| Crystal | Symmetry | Method | Remark | Mean distance from Au to its 2 nearest neighbours [Å] |
|---|---|---|---|---|
| CsAu3S2 | P-3m1 | PBE | doubtful | 2.353 |